Calculated properties

r2SCAN+rVV10 predicts that a 5-atom Mg cluster on α-cristobalite SiO2(101) with 2.4 OSiMe3 and 2.4 OH per nm² (lowest form found, unreacted with the surface) (remark: this method missed its lab check; an atom lies within the surface; may include a change of the surface itself; includes the cost of raising sunken adatoms to the surface; includes a change of depth between the clusters; rests on an intact structure that is metastable against reacting with the surface) has an energy cost of splitting off one atom as an isolated adatom of 0.59 eV.
DFT-PBEsol gives a 5-atom Cu cluster on Si(110), with one H on each top Si atom (lowest form found, unreacted with the surface) (remark: the same calculation in r2SCAN+rVV10 missed its lab check; includes a change of depth between the clusters; a larger cell may hold a lower, longer shape; rests on an intact structure that is metastable against reacting with the surface) an energy cost of splitting off one atom as an isolated adatom of -0.15 eV.